Formula & Space group & Functional & Result \\
\hline
TlMnSbI6 & P312 & HSE06 & highest Mn on-site moment magnitude within atom-centered spheres 4.62 Bohr magnetons \\
Ca$_2$FeIrO$_6$ & C2/m & HSE06 & highest Fe on-site moment magnitude within atom-centered spheres 4.01 Bohr magnetons; highest Ir on-site moment magnitude within atom-centered spheres 0.97 Bohr magnetons; highest O on-site moment magnitude within atom-centered spheres 0.22 Bohr magnetons \\
SrLaFe$_2$O$_6$ & P2$_1$/m & HSE06 & highest Fe on-site moment magnitude within atom-centered spheres 3.79 Bohr magnetons; highest O on-site moment magnitude within atom-centered spheres 0.12 Bohr magnetons \\
Rb$_2$NaFeO$_3$ & Cmme & HSE06 & highest Fe on-site moment magnitude within atom-centered spheres 3.72 Bohr magnetons; highest O on-site moment magnitude within atom-centered spheres 0.20 Bohr magnetons \\
Sr2Mn3(HPO4)2(PO4)2 & P21/c & HSE06 & highest Mn on-site moment magnitude within atom-centered spheres 4.30 Bohr magnetons \\
Li4GaCr3O8 & P2/m & HSE06 & highest Cr on-site moment magnitude within atom-centered spheres 2.45 Bohr magnetons \\
Na$_2$Ce(CO$_3$)(PO$_4$) & P2$_1$/m & HSE06 & highest Ce on-site moment magnitude within atom-centered spheres 0.94 Bohr magnetons \\
MgNiSiO4 & Pnma & HSE06 & highest Ni on-site moment magnitude within atom-centered spheres 1.71 Bohr magnetons \\
MgFeV(P$_2$O$_7$)$_2$ & P1 & HSE06 & highest Fe on-site moment magnitude within atom-centered spheres 3.99 Bohr magnetons; highest V on-site moment magnitude within atom-centered spheres 1.55 Bohr magnetons; highest O on-site moment magnitude within atom-centered spheres 0.11 Bohr magnetons \\
FeAsO$_2$Cl & P2$_1$/m & HSE06 & highest Fe on-site moment magnitude within atom-centered spheres 3.50 Bohr magnetons \\
Na$_3$MgRu$_2$O$_6$ & P$\bar{1}$ & HSE06 & highest Ru on-site moment magnitude within atom-centered spheres 0.31 Bohr magnetons \\
Cu2RhF6 & Pnnm & HSE06 & highest Cu on-site moment magnitude within atom-centered spheres 0.46 Bohr magnetons \\
Na$_2$FeInO$_4$ & P2/m & HSE06 & highest Fe on-site moment magnitude within atom-centered spheres 4.09 Bohr magnetons; highest O on-site moment magnitude within atom-centered spheres 0.20 Bohr magnetons \\
Ce$_4$O$_4$S$_3$ & Pbam & HSE06 & highest Ce on-site moment magnitude within atom-centered spheres 0.93 Bohr magnetons \\
Rb$_3$CuCl$_5$ & Ibam & HSE06 & highest Cu on-site moment magnitude within atom-centered spheres 0.69 Bohr magnetons \\
PbMnO$_3$ (lead manganite) & P2/c & HSE06 & highest Mn on-site moment magnitude within atom-centered spheres 3.02 Bohr magnetons; highest O on-site moment magnitude within atom-centered spheres 0.15 Bohr magnetons \\
TlMn3Br8 & R-3m & HSE06 & highest Mn on-site moment magnitude within atom-centered spheres 4.57 Bohr magnetons; highest Tl on-site moment magnitude within atom-centered spheres 0.27 Bohr magnetons \\
K$_2$RuO$_4$ (potassium ruthenate) & Pnma & HSE06 & highest Ru on-site moment magnitude within atom-centered spheres 0.82 Bohr magnetons; highest O on-site moment magnitude within atom-centered spheres 0.18 Bohr magnetons \\
RaFeBr$_4$ & I4$_1$22 & HSE06 & highest Fe on-site moment magnitude within atom-centered spheres 3.55 Bohr magnetons \\
Sr2YWO6 & C2/m & HSE06 & highest W on-site moment magnitude within atom-centered spheres 0.41 Bohr magnetons \\
CaTi$_3$O(PO$_4$)$_3$ & P2$_1$/m & HSE06 & highest Ti on-site moment magnitude within atom-centered spheres 0.73 Bohr magnetons \\
Fr3YF7 & Cm & HSE06 & highest F on-site moment magnitude within atom-centered spheres 0.48 Bohr magnetons \\
Ca$_3$Mn(SO$_4$)$_2$(OH)$_6$·3H$_2$O & P6$_3$/mmc & HSE06 & highest Mn on-site moment magnitude within atom-centered spheres 2.70 Bohr magnetons \\
KPb2TiBr8 & P-1 & HSE06 & highest Ti on-site moment magnitude within atom-centered spheres 0.86 Bohr magnetons \\